Calculated properties

Crystal & Symmetry & System & Method & Remark & Result \\
\hline
hydroxylated wurtzite ZnO(0001), with 5.6 bridging OH per nm² & - & C atom (in C2H3O2; bonded to 3 H and C) of the adsorbed product of the step OH* + AcOH → OAc* + H2O, coverage 0.92 per nm² & r2SCAN ΔSCF on r2SCAN+rVV10 geometries & not checked against measurements; the slab has an unscreened polarization field; the product may have lower forms & core-level C 1s binding-energy shift (relative to C bonded to 3 H and C in gaseous AcOH) -2.78 eV; initial-state part of the C 1s shift (relative to C bonded to 3 H and C in gaseous AcOH) -1.50 eV; final-state (screening) part of the C 1s shift (relative to C bonded to 3 H and C in gaseous AcOH) -1.28 eV \\
amorphous oxide of Ga and Zn in the atomic ratio 5:1 & - & Ga atom (bonded to 4 O at 1.83 to 1.87 Å), defect-free quenched configuration #6 & r²SCAN & such values missed their lab check; a learned potential made the glass & quadrupole coupling C_Q of ⁷¹Ga -11.8 MHz; field-gradient asymmetry η 0.47 \\
the aqueous cleavage of the Si-N bond of Si(OSiH3)2(NH2)-NHSiH3 (a cluster model of silicon oxynitride) by HF with HCl & - & 3 further explicit waters, etchant at 1 mol/L, its parts already together, associative path & PBE0-D3(BJ)/SMD//B3LYP-D4 & this method missed its lab check; the change with temperature is unreliable; probably overstates the barrier, as another protonated group would leave first; another path, with a much lower barrier, may be taken instead; ωB97M-V's Si-N barriers are far below those from measured etch rates & log10 of the Eyring rate per bond in s⁻¹ (80 °C, 1 mol/L of preassociated etchant) 8.4 \\
N substituting for O near the a-Al$_2$O$_3$/a-InGaZnO$_4$ interface & - & site in the amorphous Al$_2$O$_3$ film, 1.4 Å off interface 2, CN = 3 (Al) & HSE06 & one site in one model & net spin moment (charge state -1) 0.00 μB; length of the N atom's shortest bond, to Al (charge state -1) 1.801 Å; intrinsic atomic orbital (IAO) charge of the N atom (charge state -1) -1.15 e \\
F-Si(100) surface (2×1, 1 F on each dimer atom) & - & etch step (*Si)2(*SiF)SiF + Cl2(g) → (*Si)2SiClF + *SiClF (Cl2 breaking the Si-Si dimer bond), lateral cell size: 1.18 nm² & r2SCAN+rVV10 & - & zero-point correction to the activation barrier (from the adsorbed state) -0.01 eV; zero-point correction to the transition-state energy (relative to the separated reactants) 0.00 eV; zero-point correction to the adsorption energy before reaction 0.01 eV \\
monoclinic HfO$_2$ & - & complex formed by a Si-on-Hf substitution and an Y-on-Hf substitution (Si$_{Hf}$–Y$_{Hf}$), charge 0, spin 1/2, about C1 symmetry, nucleus: Si with 5 O at 1.67 to 1.84 Å, part of the defect, 2.95 Å from the atom with the most spin & DD-PBE0 on HSE06 geometries & a lower, rearranged state exists & net spin on the atom (in its Voronoi cell) -0.004 electrons \\
Pt & Fm-3m & Re substituting for Pt at the (111) coherent twin boundary & PBEsol on r2SCAN geometries & not checked against measurements; the reference site may not be converged & segregation energy (on the site nearest the fault plane, negative if bound) -0.062 eV \\
α-cristobalite SiO2(101) with 4.9 single silanols per nm² & - & band of the antisymmetric C-H stretch of CH3 bonded to Si (4 modes per cell) at the reacting site after the step O-H* + SiMe3(NC4H8) → O-SiMe2(NC4H8)* + CH4, 1.6 nm² cell & r2SCAN+rVV10 & such values missed their lab check in r2SCAN+rVV10; the product may have lower forms & harmonic wavenumber (intensity-weighted mean) 3103 cm-1; anharmonic wavenumber (Morse estimate) 2976 cm-1; harmonic wavenumber with D in place of H 2295 cm-1 \\
4H-SiC & P63mc & Be on Si's site next to vanadium (V, which isn't a vacancy) on Si's site, 4H polytype, charge 0, spin 1/2, on the hexagonal site of Si and the quasi-cubic site of Si, about C1 symmetry, nucleus: Si with 4 C at 1.86 to 1.90 Å, 1.86 Å from the atom with the most spin, the highest in isotropic coupling's size of 3 such & r2SCAN on HSE06 geometries & the isotropic part lacks core polarization & isotropic ²⁹Si hyperfine coupling a 25.5 MHz; axial ²⁹Si hyperfine coupling b (A∥ = a + 2b) -1.26 MHz \\
clean molybdenum (110) surface & - & ordered monolayer of the phosphonic acid C11H26NO3P (R-PO(OH)2 → RPO3H* + ½ H2, R = 11-aminoundecyl), 1-molecule cell, 3.58 molecules/nm² & rev-vdW-DF2 & - & number of gauche bonds in the tails 0 per cell; mean number of bonds to the surface 3 per molecule; mean bond length from the molecule's O to the surface's Mo 2.23 Å \\
amorphous 2:1:1 indium-gallium-zinc oxide & - & O atom (bonded to 3 In and 1 Ga; 2.76 Å from the defect) at an O vacancy (charge +2; the missing O was bonded to 2 In and 1 Ga; nearest metals In at 2.0 Å, In at 2.3 Å, Ga at 2.5 Å, In at 3.1 Å and In at 3.4 Å) & HSE06 on r2SCAN geometries & such values missed their lab check; a learned potential made the glass; includes a lasting rearrangement of the glass & quadrupole coupling C_Q of ¹⁷O -2.63 MHz \\
In–N bond breaking in InCl$_2$(H$_2$O)-NHIn(OH)$_2$(H$_2$O) (InN model cluster) by H$_2$O$_2$(aq) with its O–O bond retained & - & 3 added explicit waters, c(etchant) = 1 mol/L, via initial addition of the new group to the metal & ωB97M-V/SMD//B3LYP-D4 & this method missed its lab check; the change with temperature is unreliable; the metal has fewer neighbors than in many solids, so may react far more easily than its film; the metal may hold too few waters; ωB97M-V's barriers on metals are below measured ones; forms with a further bridge, which can be much lower, were left out & Gibbs energy barrier at 80 °C (largest rise from the reactants or any minimum reached first) 62.1 kJ/mol; log10 of the Eyring rate per bond in s⁻¹ (80 °C, 1 mol/L of etchant) 3.7 \\
gaseous Sn(allyl)Me3 & - & name: (allyl)trimethyltin & G0W0@ωB97X-D3(BJ)//ωB97X-D3(BJ) & not checked against measurements & binding energy of occupied level 14 (counted from the highest, with levels of like energy grouped) 22.4 eV; binding energy of occupied level 15 (counted from the highest, with levels of like energy grouped) 24.6 eV \\
AbBcA BaCcB-stacked bilayer In$_2$S$_3$ (α-In$_2$Se$_3$ structure) with the tetrahedral sides facing outward & - & anion sites in capitals, lowest plane first, at a biaxial strain of -2% & optB86b-vdW & not checked against measurements; a layer's own planes slip at some shifts, so it may keep its form only by symmetry & interlayer spacing between the facing atomic planes 2.942 Å; electrostatic potential step (vacuum above minus below) 11.6 mV; interlayer shear mode of rigid layers 14.5 cm-1; interlayer breathing mode of rigid layers 25.5 cm-1; mean electrostatic potential at the upper layer's atoms minus the lower's 11.2 mV \\
Co(tmeda)Cl2 adsorbed on Si-terminated CoSi2(111) & - & tmeda: tetramethylethylenediamine & detailed balance with unit sticking on r2SCAN+rVV10//rev-vdW-DF2 & the same calculation in rev-vdW-DF2 missed its lab check on binding energies; some starts fell apart, so it may be short-lived & log10 of the desorption rate constant in s⁻¹ (200 °C) -4.4; log10 of the desorption rate constant in s⁻¹ (300 °C) -0.3; log10 of the desorption rate constant in s⁻¹ (400 °C) 2.5 \\
gas-phase dissociative ionization e⁻ + MnCp(CO)(PF3) → Mn(CO)(PF3) + Cp⁺ + 2 e⁻ & - & - & B2GP-PLYP-D3(BJ)//ωB97X-D3(BJ) & not checked against measurements; a ground state's spin is unsure; spin-contaminated & thermochemical threshold energy at 0 K 12.23 eV \\
HfSiO$_4$ & I4$_1$/amd & complex formed by a B-on-Si substitution and an O vacancy (B$_{Si}$–V$_{O}$), charge 0, spin 1/2, about Cs symmetry, nucleus: Hf with 8 O at 2.12 to 2.29 Å, 6.58 Å from the atom with the most spin & r2SCAN on HSE06 geometries & - & net spin on the atom (in its Voronoi cell) 0.004 electrons \\
single Au adatom on monolayer MoTe$_2$ & - & - & transition-state theory on HSE06//r2SCAN+rVV10 with r2SCAN+rVV10's prefactor & the same calculation in r2SCAN+rVV10 missed its lab check on barriers & rate per path of hopping in the easiest direction (25 °C) 6.7e+09 s⁻¹; rate per path of hopping in the easiest direction (100 °C) 2e+10 s⁻¹; rate per path of hopping in the easiest direction (250 °C) 7e+10 s⁻¹ \\
H adatom on Rh(211) precovered with 10.1 H atoms per nm² & - & periodic surface cell of 1.78 square nanometres & rev-vdW-DF2 & this method missed its lab check on clean surfaces; the clean surface's cell may differ in width & change in adsorption energy from the clean surface (positive if weaker) 0.16 eV \\
amorphous 4:1:1 indium-gallium-zinc oxide & - & O atom (bonded to 2 In and 1 Ga; 2.86 Å from the defect) at interstitial H (charge -1; as H on metal; nearest metals Zn at 1.6 Å, In at 1.9 Å, Ga at 2.8 Å, In at 2.9 Å and Ga at 3.0 Å) & r²SCAN & not checked against measurements; a learned potential made the glass; usually not the lowest form at this charge; includes a lasting rearrangement of the glass; without the cell's charged background, about 0.2 eV higher per unit of positive charge; with the core hole its sign may differ & initial-state O 1s binding-energy shift (relative to its element's mean in the defect-free film) -0.73 eV; initial-state O 1s binding-energy shift (relative to the same atom without the defect) -0.17 eV \\
amorphous In-Ga-Zn oxide (In:Ga:Zn = 1:1:2) & - & Zn atom (bonded to 4 O; 2.83 Å from the defect) at interstitial H (charge +1; as a hydroxyl; nearest metals Ga at 2.4 Å, Zn at 2.5 Å, Ga at 2.7 Å, Zn at 2.8 Å and In at 2.9 Å) & r²SCAN & not checked against measurements; a learned potential made the glass; without the cell's charged background, about 0.2 eV higher per unit of positive charge; with the core hole its sign may differ & initial-state Zn 1s binding-energy shift (relative to its element's mean in the defect-free film) 0.08 eV; initial-state Zn 1s binding-energy shift (relative to the same atom without the defect) 0.24 eV \\
amorphous 2:3:1 indium-gallium-zinc oxide & - & Ga atom (bonded to 4 O at 1.82 to 1.93 Å), defect-free quenched configuration #3 & HSE06 on r2SCAN geometries & such values missed their lab check; a learned potential made the glass & quadrupole coupling C_Q of ⁷¹Ga 21.3 MHz \\
reaction Ru(C6H6)(chd)* → Ru(chd)* + C6H6* on Al-terminated RuAl(100) precovered with 1.9 CH3CH(CH2)CH3 per nm² & - & 1.61 nm² cell, chd: 1,3-cyclohexadiene & optB88-vdW//rev-vdW-DF2 & the same calculation in rev-vdW-DF2 missed its lab check on clean surfaces' barriers; only an estimate, as no saddle converged & activation barrier from the adsorbed reactant 1.27 eV; energy of the transition state relative to the gas-phase reactant 0.29 eV \\
CH3C(CH2)NC(CH2)NC(CH3)CH3 adsorbed on Al/Cu-terminated η2-CuAl(001) (axes b < c < a) & - & - & rev-vdW-DF2 & - & shortest bond from adsorbate C to surface Al 2.10 Å; shortest bond from adsorbate N to surface Al 1.97 Å; shortest bond from adsorbate C to surface Cu 2.20 Å; longest C-C bond length within the adsorbate 1.55 Å; longest C-N bond length within the adsorbate 1.48 Å \\
surface reaction HCl(a) → Cl(a) + H(a) over Si-terminated NbSi$_2$(10-12) precovered by Cl at 9.1 per nm² & - & periodic surface cell of 1.53 square nanometres & rev-vdW-DF2 & this method missed its lab check on clean surfaces' barriers; the layer has a lower arrangement that the search missed; the surface itself rearranges; counts from the reactant's rearranged layer; the search may have missed a lower arrangement of the layer; may include a further rebuilding of the surface; the clean surface was searched harder than the layer; the clean surface's value is doubtful & energy of the transition state less that on the clean surface, both relative to the gas 0.88 eV \\
an O vacancy near the interface of amorphous Al2O3 on amorphous SiO2 & - & 1.2 Å into the amorphous Al2O3 from interface 1 & r²SCAN & one site in one model; a metastable level in HSE06; includes a wider rearrangement of the stack; the same calculation in HSE06 missed its lab check & transition level above valence band of amorphous Al2O3 (+1/0) 2.78 eV \\
Zn2SnO4 (P4122) with W on 12.5% of the Sn sites (1.5×10²¹ cm⁻³) & - & periodic array of neutral dopants, at the undoped r2SCAN lattice, no spin-orbit coupling & LAK on r2SCAN geometries & the same calculation in HSE06 missed its lab check; dopant states pin the Fermi level, so the carrier count is an estimate & theoretical change in the band gap on doping (between the host-like band edges) 0.122 eV \\
bilayer of BiTeBr (Te-Bi-Br from the bottom) in AbC BcA stacking & - & stacking sequence read from the bottom up, capital letters denote anions & HSE06-D3(BJ) on r2SCAN+rVV10 geometries & not checked against measurements & electrostatic potential step (vacuum above minus below) -1701.0 mV \\
Si-C bond breaking by acid hydrolysis (H$_3$O⁺, aqueous) in the Si(OH)$_3$-CH$_3$ cluster model of a low-dielectric-constant organosilicate & - & extra explicit H2O: 2, etchant: 1 mol/L, mechanism: dissociative & DLPNO-CCSD(T)/CBS//B3LYP-D4 plus ωB97M-V/SMD solvation & this method missed its lab check; probably too high, as the hydronium must stay beside the bond & Gibbs energy barrier at 25 °C (largest rise from the reactants or any minimum reached first) 170.8 kJ/mol; log10 of the Eyring rate per bond in s⁻¹ (25 °C, 1 mol/L of etchant) -17.1 \\
gaseous W(vtms)(CO)4 & - & name: tetracarbonyl(vinyltrimethylsilane)tungsten & ωB97X-D3(BJ) & - & zero-point energy 5.181 eV \\
F-43m ZnSe with [N_Se] = 1.4×10²¹ cm⁻³ (6.25% of Se sites) & - & neutral dopants on a regular lattice, r2SCAN cell of the dopant-free crystal, SOC off & HSE06 on r2SCAN geometries & not checked against measurements & number of free holes per dopant 1; theoretical band gap of the undoped host 2.377 eV \\
amorphous 1:2:1 indium-gallium-zinc oxide & - & Zn atom (bonded to 4 O at 1.89 to 2.09 Å), defect-free quenched configuration #7 & r²SCAN & such values missed their lab check; a learned potential made the glass & quadrupole coupling C_Q of ⁶⁷Zn -27.3 MHz; field-gradient asymmetry η 0.50 \\